Computed values

## In2AlSb3 in Cm, no. 8, Mg on the In site (Mg_In), substitution level 1/10
r2SCAN+D3(BJ)-ATM results
calculated widest gap near the Fermi level: 0.734 eV
calculated gap between filled and empty levels: 0.000 eV

## Ga2AlPSb2 in P1, no. 1, neutral Al-on-Ga antisite (Al_Ga) (site 2 of 4), supercell size: 36 atoms
M06-SX results
calculated widest gap near the Fermi level: 0.986 eV
calculated gap between filled and empty levels: 0.986 eV

## TiCoPtAl in R3m, Au substituting for Pt, 1 in 8
HSE06 hybrid DFT results
calculated widest gap near the Fermi level: 0.400 eV
calculated gap between filled and empty levels: 0.000 eV

## KLiMgO2 in C2/m, no. 12, neutral Mg vacancy (V_Mg), supercell size: 30 atoms
TASK results
calculated widest gap near the Fermi level: 6.024 eV
calculated gap between filled and empty levels: 0.000 eV